First-principles data

Compound; Space group; System; Functional; Remark; Result
Mn3AuN; Pm-3m; -; DFT-r2SCAN; the magnetic order is undecided; magnetic moment 2.20 μ_B/atom
CrVO3F; Amm2; transition: Curie; PBE+U fit to orders; -; "Curie-Weiss temperature from energy mapping 131 K; magnon bandwidth W from a fit to the energies of magnetic configurations 195 meV; spin stiffness D (fit to magnetic orderings) 118 meV Å²"
Li5TmMg2Ir2; R-3m; -; DFT-r2SCAN; -; ΔHf -0.29 eV per atom
BaInO2Cl; P4mm; -; r2SCAN+rVV10; -; "ρ_calc 5.08 g/cm³; signed distance to the hull of all other phases (positive above) 217 meV/atom; cohesive energy Ec 4.65 eV per atom"
NaMoO3; P-1; element: Li; r2SCAN+U; -; calculated bandgap of the Li-filled structure 1.06 eV
Tl3MoCl5; C2; -; r2SCAN+U+rVV10; -; "largest atom-resolved magnetic moment 2.62 μ_B; μ0M 0.00 T; FM stabilisation energy against the most favourable competing order -166 meV per magnetic atom"
Na2SiTeO6; R3; -; DFT-r2SCAN; -; magnetic moment 0.00 μ_B/atom
LuOCl; Pmmn; -; HSE06+D3; -; calculated band-gap energy 6.68 eV
GdYbLuO4; Cmc21; -; DFT-r2SCAN; -; "largest atom-resolved magnetic moment 6.84 μ_B; μ0M 0.00 T; FM stabilisation energy against the most favourable competing order -2 meV per magnetic atom"
Lu3RhPd2Ga3; P-62m; -; DFT-r2SCAN; -; bulk modulus B0 115 GPa
Cs3HgCl5; I4/mcm; -; r2SCAN+rVV10; -; "ρ_calc 4.16 g/cm³; signed distance to the hull of all other phases (positive above) 9 meV/atom; cohesive energy Ec 2.94 eV per atom"
RhGe3O8; Cmmm; -; DFT-r2SCAN; -; volume 9.6 Å^3/atom